DFT results

[r²SCAN+rVV10] SnO (space group Pmn21): energy per unit area required to peel a layer from the bulk = 22.3 meV Å⁻², E_exf = 74 meV per atom, IE (monolayer) = 5.72 eV
[r²SCAN+rVV10] AsTeSe4 (space group No. 12): energy per unit area required to peel a layer from the bulk = 22.2 meV Å⁻², E_exf = 90 meV per atom, single-layer electronic density of states at the Fermi energy = 0.39 per eV per atom, work function W of the 2D sheet = 5.56 eV, vertical distance between the top and bottom atoms of a layer = 3.33 Å
[r²SCAN+rVV10] Ta3Te2 (space group No. 139): energy per unit area required to peel a layer from the bulk = 30.3 meV Å⁻², E_exf = 73 meV per atom, single-layer electronic density of states at the Fermi energy = 0.43 per eV per atom, work function W of the 2D sheet = 3.78 eV, vertical distance between the top and bottom atoms of a layer = 6.01 Å
[r²SCAN+rVV10] Cu2GeF8 (space group No. 12): energy per unit area required to peel a layer from the bulk = 21.8 meV Å⁻², E_exf = 71 meV per atom, rigid-layer exfoliation energy = 26.3 meV Å⁻², IE (monolayer) = 8.12 eV
[r²SCAN+rVV10] Na2SeI6 (space group R-3): energy per unit area required to peel a layer from the bulk = 13.2 meV Å⁻², E_exf = 73 meV per atom, IE (monolayer) = 6.78 eV
[r²SCAN+rVV10] C14H11KO4 (space group C2/c): energy per unit area required to peel a layer from the bulk = 12.8 meV Å⁻², E_exf = 9 meV per atom, IE (monolayer) = 5.46 eV, monolayer electron affinity = 1.69 eV
[r²SCAN+rVV10] Ca2LaRu (space group No. 63): energy per unit area required to peel a layer from the bulk = 64.9 meV Å⁻², E_exf = 313 meV per atom, single-layer electronic density of states at the Fermi energy = 0.76 per eV per atom, work function W of the 2D sheet = 2.97 eV, net magnetic moment of the monolayer = 0.54 μB per formula unit
[r²SCAN+rVV10] OsOBrCl (space group No. 44): energy per unit area required to peel a layer from the bulk = 19.3 meV Å⁻², E_exf = 66 meV per atom, vacuum potential jump across the isolated layer = 0.57 eV, vertical distance between the top and bottom atoms of a layer = 3.31 Å